Task: estimate the PET-OMAD-S (machine-learned potential) result for Hf2NbCN2 (I4mm).
Answer: volume 11 Å³ per atom